First-principles data

Formula  Symmetry  System  Theory  Remark  Mean electron mass [electron masses]
C3H5AuClN  P2_1/m  -  optB88-vdW  -  2.56
C18H16Cl2N4Pd  P-1  P = 1 GPa  HSE06+D3  doubtful  8.76